Calculated properties

At the DFT (r2SCAN) level, MgHfCuZn (space group F4̄3m) shows an E_f of -0.16 eV atom⁻¹.
According to DFT (r2SCAN), Mg₁₄FeZn (space group P6̄m2) has an E_f of 0.07 eV atom⁻¹.
According to DFT (r2SCAN), YPdCu (space group P-6m2) has an E_f of -0.57 eV atom⁻¹.
At the DFT (r2SCAN) level, Y₂Fe₅Si₄ (space group Fmmm) shows an E_f of -0.41 eV atom⁻¹.
At the DFT (r2SCAN) level, Mg₅Ag (space group P4/mmm) shows an E_f of -0.06 eV atom⁻¹.
According to DFT (r2SCAN), Fr₃Rb₂AtO₆ (space group C2/m) has an E_f of -1.16 eV atom⁻¹.
According to DFT (r2SCAN), ZrNb₂ (space group P6₃/mmc) has an E_f of 0.03 eV atom⁻¹.
At the r2SCAN+U level, CaNiSiO₄·H₂O (space group Cc) shows an E_f of -2.22 eV atom⁻¹.
According to DFT (r2SCAN), Ca₂Ir₂Zn (space group Immm) has an E_f of -0.49 eV atom⁻¹.
According to r2SCAN+rVV10, RbLiPuBr₅ (space group C2/c) has an E_f of -1.88 eV atom⁻¹.
At the DFT (r2SCAN) level, Zr₆RuIr₅ (space group P2/m) shows an E_f of -0.85 eV atom⁻¹.
At the r2SCAN+U level, Rb₄Fe₂O₅ (space group C2/c) shows an E_f of -1.66 eV atom⁻¹.
At the DFT (r2SCAN) level, Hf₂PdPt (space group Pmn2₁) shows an E_f of -0.95 eV atom⁻¹.
According to r2SCAN+rVV10, Ba₆OSe₃S₂ (space group C2/m) has an E_f of -2.40 eV atom⁻¹.
At the DFT (r2SCAN) level, Sr₃CuAg₂ (space group Pnma) shows an E_f of -0.19 eV atom⁻¹.
At the DFT (r2SCAN) level, MgRu₂Al₂ (space group P4/mbm) shows an E_f of -0.49 eV atom⁻¹.
According to DFT (r2SCAN), PrCuIn (space group P6̄2m) has an E_f of -0.45 eV atom⁻¹.
According to r2SCAN+rVV10, Ag₂CuPuCl₈ (space group P1̄) has an E_f of -1.29 eV atom⁻¹.
According to DFT (r2SCAN), YNbNi₂Sn₂ (space group Pmn2₁) has an E_f of -0.56 eV atom⁻¹.
According to DFT (r2SCAN), Mg3PdAu2Ga3 (space group P-62m) has an E_f of -0.52 eV atom⁻¹.
According to DFT (r2SCAN), Sr₂Ag₄GaSn₃ (space group P4̄m2) has an E_f of -0.34 eV atom⁻¹.
According to DFT (r2SCAN), CrMn₂InN (space group P4/mmm) has an E_f of -0.32 eV atom⁻¹.
At the DFT (r2SCAN) level, Ni₇Rh (space group Fm3̄m) shows an E_f of 0.01 eV atom⁻¹.
According to DFT (r2SCAN), La₃Mg₃Pd₂Au (space group P6̄2m) has an E_f of -0.68 eV atom⁻¹.